DFT results

rev-vdW-DF2 gives the Mo deposition reaction MoO2F2(g) + 3/2 HCHO(g) → Mo(s) + 3/2 CO2(g) + 1/2 H2O(g) + 2 HF(g) (remark: this method missed its lab check, putting depositions too far uphill) a ΔE_elec of reaction of -0.10 eV, a reaction free energy at 200 °C with each gas at 1 bar of -0.80 eV, a reaction free energy at 300 °C with each gas at 1 bar of -0.96 eV and a reaction free energy at 400 °C with each gas at 1 bar of -1.12 eV.